crystal	space group	theory	ion-clamped dielectric constant (r²SCAN)	measured
ZnIn2SnP4	No. 121	r²SCAN	10.07	-
In4Ge4Si4AsP3	No. 8	r²SCAN	12.13	-
Mg2SiO4 (magnesium orthosilicate)	No. 36	r²SCAN	3.08	-
Be5CO5	Cm	r²SCAN	4.53	-
GaSe	P-6m2	r²SCAN	7.20	electronic permittivity 6.73 (ε, in the basal plane, infrared reflectivity)
Al4SiO8	No. 12	r²SCAN	2.91	-
Y2Mo4O15	No. 14	r²SCAN	3.41	-
TlNbO2F2	No. 157	r²SCAN	3.72	-
Cs2SnTe4	Pnma	r²SCAN	8.61	-
CaMgS2	No. 166	r²SCAN	4.80	-
AlBr (aluminum monobromide)	No. 63	r²SCAN	5.50	-
Pb3Hf2S7	Cmc21	r²SCAN	9.02	-
Be2PdO3	No. 131	r²SCAN	4.97	-
Mg2ZnF6	Pnnm	r²SCAN	2.09	-
cotunnite hafnium oxide	No. 62	r²SCAN	5.32	HfO2 (phase not stated): electronic permittivity 4 (from refractive index squared)
Cs4Te3SeS2	No. 1	r²SCAN	5.66	-
Sb2S3 (antimony trisulfide)	No. 166	r²SCAN	15.45	Sb2S3 (orthorhombic, Pnma): electronic permittivity 7.2 (in the basal plane)
CuBS2	No. 161	r²SCAN	6.87	-
GeB2Te	I-42d	r²SCAN	11.27	-
MgZnSi2As4	No. 82	r²SCAN	9.90	-
BaSnF6 (barium hexafluorostannate)	No. 148	r²SCAN	2.33	-
GeSiO4	Cmmm	r²SCAN	3.61	-
GaGeAsS	No. 187	r²SCAN	8.46	-
GeOsS	No. 31	r²SCAN	16.58	-
LuZnPO	No. 166	r²SCAN	7.79	-
RbTaN2	No. 33	r²SCAN	5.27	-
Cs2RbGaOS2	No. 14	r²SCAN	3.31	-
bixbyite indium oxide	No. 206	r²SCAN	4.29	electronic permittivity 3.95
SrYAlTiO6	No. 146	r²SCAN	4.52	-
RbCuHfS3	No. 63	r²SCAN	6.50	-
LiSrAlF6 (LiSAF)	No. 163	r²SCAN	1.97	-
TbInF4	No. 156	r²SCAN	3.24	-